First-principles data

* bare Si0.5Ge0.5(100) in the p(2×2) buckled-dimer reconstruction, Mo atom (in ClMoO2; bonded to 2 O and Cl, and to Ge of the surface) of reacted MoO2Cl2 (split into ClMoO2 (on Ge and Si) and Cl (on Si)), coverage 0.82 per nm²: r2SCAN on r2SCAN+rVV10 geometries (remark: one random arrangement of the alloy; other products may be lower; less sure, as electrons probably drifted into a level that the hole pulls down) Bader charge of Mo (with the core hole, counting its charge) 1.42 e, adsorbate's gain of Bader electrons with the core hole (which overstates the charge transfer) 0.94